Simulation summary

The (110) surface plane of ZrNbTc$_{2}$ in Fm$\bar{3}$m, cubic was studied in r²SCAN, where its E$_{vac}$ − E$_{F}$ equals 4.29 eV.
Within GGA-PBEsol, the (001) surface plane of Zr$_{2}$TiN in Immm, orthorhombic is found to have an E$_{vac}$ − E$_{F}$ of 3.33 eV.
Within r²SCAN, the (001) surface plane of Sr$_{2}$GaO$_{4}$ in I4/mmm, tetragonal is found to have an E$_{vac}$ − E$_{F}$ of 4.35 eV.
Within r²SCAN, the (111) surface plane of ZrZnAl$_{2}$ in P4/mmm, tetragonal is found to have an E$_{vac}$ − E$_{F}$ of 4.44 eV.
Within r²SCAN, the (101) surface of ZrPdAs in Pmmn is found to have an E$_{vac}$ − E$_{F}$ of 3.95 eV.
The (100) surface plane of AgIn$_{2}$ in Fm$\bar{3}$m, cubic was studied in r²SCAN, where its E$_{vac}$ − E$_{F}$ equals 4.10 eV.
Within r²SCAN, the (001) surface plane of AuSn$_{3}$Se$_{2}$ in I4/mmm, tetragonal is found to have an E$_{vac}$ − E$_{F}$ of 4.03 eV.
The (101) surface plane of Dy$_{2}$Ir$_{2}$Zn in Immm, orthorhombic was studied in r²SCAN, where its E$_{vac}$ − E$_{F}$ equals 3.10 eV.
Within r²SCAN, the (131) surface plane of Sc$_{5}$Te$_{6}$ in C2/m, monoclinic is found to have an E$_{vac}$ − E$_{F}$ of 3.60 eV.
The (100) surface of beta-tin Ge in I41/amd was studied in r²SCAN, where its E$_{vac}$ − E$_{F}$ equals 4.31 eV. As measured, Ge (Fd-3m) has a work function of 4.6 eV (photoelectric).
Within r²SCAN, the (170) surface plane of CaCuIn$_{2}$ in Cmcm, orthorhombic is found to have an E$_{vac}$ − E$_{F}$ of 3.28 eV.
The (001) surface plane of SrRhAl$_{4}$Si$_{2}$ in P4/mmm, tetragonal was studied in r²SCAN, where its E$_{vac}$ − E$_{F}$ equals 2.32 eV.